First-principles data

| Compound | System | Functional | Remark | Overall reaction energy per removed atom [eV] |
|---|---|---|---|---|
| alpha-AlF3 (01-12), 6-fold coordinated site | reaction Al* + 3 F* + 3 CH4(g) → Al vacancy + Al(CH3)3(g) + 3 HF(g) at a top Al atom (originally bonded to 6 F), 1.92 nm² surface cell | r2SCAN+rVV10 | this method missed its lab check on which materials etch | 11.73 |
| SnF4 (001) | reaction Sn* + 4 F* + 3 Si(CH3)3(OCH3)(g) → Sn vacancy + SnF(OCH3)3(g) + 3 SiF(CH3)3(g) at a top Sn atom (originally bonded to 6 F), 1.65 nm² surface cell | ωB97M-V//r2SCAN+rVV10 | r2SCAN+rVV10 missed its lab check on which materials etch | 3.54 |